HSE06 ΔSCF run on SiO2/Si0.75Ge0.25(001) stack with the Si0.75Ge0.25 coherently strained to silicon, O atom (bonded to 2 Si at 1.62 to 1.68 Å with an angle of 124°; 2.6 Å from the defect's centre; 1.5 Å into the amorphous SiO2 from the interface) at an O vacancy (charge 0; 1.8 Å into the amorphous SiO2 from the interface) in a stack (remark: atoms' shifts narrowly missed their lab check; one small model of the interface; the alloy is an ordered stand-in) finished: ΔEB(O 1s) relative to the same atom in the defect-free system = -0.32 eV
binary-encounter-Bethe (BEB) theory on Hartree-Fock orbitals with an ωB97M-V threshold run on gaseous SiCl2BrI, name: bromodichloroiodosilane (remark: this method missed its lab check) finished: maximum total EI cross section = 17.2 Å²
G0W0@ωB97X-D3(BJ)//ωB97X-D3(BJ) run on gaseous Cu(acac)(PF3), name: (acetylacetonato)(trifluorophosphine)copper (remark: not checked against measurements) finished: binding energy of the occupied level numbered 25 from the HOMO, degenerate sets counted once = 22.5 eV, binding energy of the occupied level numbered 26 from the HOMO, degenerate sets counted once = 23.0 eV, binding energy of the occupied level numbered 27 from the HOMO, degenerate sets counted once = 23.7 eV, binding energy of the occupied level numbered 28 from the HOMO, degenerate sets counted once = 24.4 eV, binding energy of the occupied level numbered 29 from the HOMO, degenerate sets counted once = 31.1 eV, binding energy of the occupied level numbered 30 from the HOMO, degenerate sets counted once = 38.8 eV
B3LYP-D4/C-PCM run on third transition state in the aqueous cleavage of the Si-N bond of Si(NHSiH3)(NH2)2-NH2 (a cluster model of silicon nitride) by HF with HCl, 3 further explicit waters, etchant at 1 mol/L, its parts already together, associative path; at this point: 2 H transfers finished: Si(central)–N(leaving) bond length = 1.987 Å, unsigned wavenumber of the imaginary mode = 929 cm⁻¹